Within GW (G₀W₀@PBEsol), fcc palladium (-1.6% [111] uniaxial strain) is found to have a mean density of states in a window of roughly ±0.2 eV centred on E_F of 2.240 states/eV per atom and an avg. Fermi velocity v_F of 3.011 10⁵ m/s.

Rh₂Ni₄In₂BC (space group I4/mmm, no. 139) was studied in DFT-r2SCAN, where its mean density of states in a window of roughly ±0.2 eV centred on E_F equals 0.661 states/eV per atom.

Within MS1, LuCoIn₅ intermetallic (space group P4/mmm, no. 123) is found to have a mean density of states in a window of roughly ±0.2 eV centred on E_F of 0.353 states/eV per atom.

MgScSe₂ (magnesium scandium selenide) (space group P4/mmm, no. 123) was studied in DFT-HSE06, where its mean density of states in a window of roughly ±0.2 eV centred on E_F equals 0.331 states/eV per atom and its avg. Fermi velocity v_F equals 7.166 10⁵ m/s.

Within DFT-r2SCAN, Ni₅ZnAl₂ intermetallic (space group Cmmm, no. 65) is found to have a mean density of states in a window of roughly ±0.2 eV centred on E_F of 0.309 states/eV per atom.

CaAuSb (calcium gold antimonide) (space group P6₃mc, no. 186) was studied in BEEF-vdW, where its mean density of states in a window of roughly ±0.2 eV centred on E_F equals 0.050 states/eV per atom, its Voigt–Reuss–Hill shear modulus equals 21.52 GPa, its polycrystalline Young's modulus (Hill) equals 54.78 GPa, its C11 equals 105.7 GPa, its C12 equals 60.92 GPa and its C13 equals 20.43 GPa.

Within HISS, Ir₃Ni₂ intermetallic (space group C2/m, no. 12) is found to have a mean density of states in a window of roughly ±0.2 eV centred on E_F of 0.538 states/eV per atom.

MnFe₂Al₃ intermetallic (space group P4/mmm, no. 123) was studied in DFT (LDA), where its mean density of states in a window of roughly ±0.2 eV centred on E_F equals 1.047 states/eV per atom, its spin polarization ratio near the Fermi energy equals -45.33 % and its maximum atom-resolved spin moment equals 1.988 Bohr magnetons.

Within DFT-PBEsol, Pt₅Tl intermetallic (space group Cmmm, no. 65) is found to have a mean density of states in a window of roughly ±0.2 eV centred on E_F of 0.978 states/eV per atom.

HfAuCoZn (space group F-43m) was studied in DFT-PBEsol (remark: not the ground state), where its mean density of states in a window of roughly ±0.2 eV centred on E_F equals 0.719 states/eV per atom, its avg. Fermi velocity v_F equals 3.933 10⁵ m/s, its spin polarization ratio near the Fermi energy equals -21.23 %, its C11 equals 146.7 GPa, its C12 equals 165.2 GPa and its C44 equals 52.08 GPa.

Within WC, triiron aluminide (space group Fm-3m, no. 225) is found to have a mean density of states in a window of roughly ±0.2 eV centred on E_F of 0.960 states/eV per atom, an avg. Fermi velocity v_F of 2.414 10⁵ m/s, a spin polarization ratio near the Fermi energy of -49.49 % and a maximum atom-resolved spin moment of 2.414 Bohr magnetons. Experiment gives it an ordered moment of 2.14 μB (ordered bcc, for Fe, Fe site with eight Fe neighbours).

AuAg4 (space group I4/m) was studied in DFT-r2SCAN, where its mean density of states in a window of roughly ±0.2 eV centred on E_F equals 0.253 states/eV per atom.

Within r2SCAN+SOC, CaAg₃Ga intermetallic (space group I4mm, no. 107) (constrained to the SrAg₃Ga lattice) is found to have a mean density of states in a window of roughly ±0.2 eV centred on E_F of 0.420 states/eV per atom.

TiPd₂ intermetallic (space group Immm, no. 71) was studied in DFT-PBEsol, where its mean density of states in a window of roughly ±0.2 eV centred on E_F equals 0.557 states/eV per atom, its avg. Fermi velocity v_F equals 3.854 10⁵ m/s, its orientationally averaged unscreened plasma frequency equals 4.343 eV and its direction-averaged ρλ equals 12.56 10⁻¹⁶ Ω m².

MoCo₂ intermetallic (space group Cmcm, no. 63) (at 10 gigapascals) was studied in mBEEF, where its mean density of states in a window of roughly ±0.2 eV centred on E_F equals 0.933 states/eV per atom.

Within TPSS, Zr₃CN₂ (space group Cm, no. 8) is found to have a mean density of states in a window of roughly ±0.2 eV centred on E_F of 0.550 states/eV per atom.

Within DFT-HSE06, Rh2Sn3Pb (space group Fmm2) is found to have a mean density of states in a window of roughly ±0.2 eV centred on E_F of 0.317 states/eV per atom.

Within revTPSS, HfWSi (hafnium tungsten silicide) (space group Ima2, no. 46) is found to have a mean density of states in a window of roughly ±0.2 eV centred on E_F of 0.501 states/eV per atom.

Within DFT (LDA), Ti₃WRu₂ intermetallic (space group P4/mmm, no. 123) is found to have a mean density of states in a window of roughly ±0.2 eV centred on E_F of 0.596 states/eV per atom.

Within DFT-HSE06, TiCo2Si (space group Fm-3m) is found to have a mean density of states in a window of roughly ±0.2 eV centred on E_F of 0.127 states/eV per atom, a spin polarization ratio near the Fermi energy of 100 % and a maximum atom-resolved spin moment of 1.389 Bohr magnetons.

Within DFT-PBEsol, Ti₂PtPd intermetallic (space group P4/mmm, no. 123) is found to have a mean density of states in a window of roughly ±0.2 eV centred on E_F of 1.083 states/eV per atom, an avg. Fermi velocity v_F of 3.844 10⁵ m/s, a Voigt–Reuss–Hill shear modulus of 78.82 GPa, a polycrystalline Young's modulus (Hill) of 208.6 GPa, a C11 of 251.2 GPa and a C12 of 170.2 GPa.

Within DFT-HSE06, MgLaPd₂ intermetallic (space group R-3m, no. 166) is found to have a mean density of states in a window of roughly ±0.2 eV centred on E_F of 0.358 states/eV per atom and an avg. Fermi velocity v_F of 5.758 10⁵ m/s.

Within MS-PBEl, SrLaZnIn intermetallic (space group F-43m, no. 216) (constrained to the CaLaZnIn lattice) is found to have a mean density of states in a window of roughly ±0.2 eV centred on E_F of 0.645 states/eV per atom and an avg. Fermi velocity v_F of 3.406 10⁵ m/s.

TiCoSi (titanium cobalt silicide) (space group P6₃mc, no. 186) was studied in HSEsol, where its mean density of states in a window of roughly ±0.2 eV centred on E_F equals 0.506 states/eV per atom.